Computed values

According to PBEsol, ScAgLiAl in F-43m has a Poisson's ratio (Hill average) of 0.231, a longitudinal speed of sound in a polycrystal of 5.728 km/s, a transverse speed of sound in a polycrystal of 3.386 km/s and an elastic Debye temperature of 438.9 K.

According to PBEsol+D3(BJ), C4I4S3 in P-1 has a calculated smallest direct gap of 0.591 eV.

According to BEEF-vdW, Mg2Al2ZnS6 in C2/m has an energy of formation of -1.14 eV per atom.

According to TPSSh, ZrPtS4 in P2/m (ε_[001] = +0.5%, uniaxial) has a calculated smallest direct gap of 1.643 eV.

According to PBEsol, Sr6Pt2Au in P-31m has a volume of 37.4 Å³ per atom.

According to r2SCAN, Fe2CoMn3 in P2/m (remark: not the ground state; doubtful) has a density of states within about 0.2 eV of the Fermi level of 1.373 states/eV per atom.

According to LDA, C3Si in Pmma (+4.5% biaxial strain in the (001) plane) has a volume of 8.5 Å³ per atom.

According to MVS, Ag2InGaO4 in P-3m1 has a calculated band gap of 1.07 eV.

At the PBEsol level, PbHgTe2 in C2/m (under biaxial strain of -0.8% in the (010) plane) shows a density of states within about 0.4 eV of the Fermi level of 0.334 states/eV per atom, an energy relative to the unstrained cell of 0.838 meV/atom and a mean in-plane stress, positive in tension of -0.500 GPa.

According to PBEsol, OsBi6O12 in R-3 has an energy of formation of -1.25 eV per atom.

According to PBEsol, K2PbAs2 in Ibam (remark: doubtful) has a mean electron mass of 1.12 electron masses.

According to r2SCAN, Pd2CuIn in P4/mmm (under biaxial strain of +1% in the (110) plane) (remark: doubtful) has a mean Fermi velocity of 6.109 10⁵ m/s.